DFT results

According to r2SCAN+rVV10, a free-standing (101) film of 3 cation layers cut from tetragonal (P42/nmc) Hf0.5Zr0.5O2 (indexed on a 3.6 × 3.6 × 5.2 Å cell, Hf and Zr in alternate planes, with 4 H2O taken up on each face per 45 Å² cell) (remark: this method missed its lab check; it may have no barrier to the lower form; only metastable) has a surface energy (mean of both faces, relative to the crystal and free H2O at 0 K) of -0.30 J/m² and an energy change from the bare film (per H2O taken up, negative if favorable) of -1.263 eV.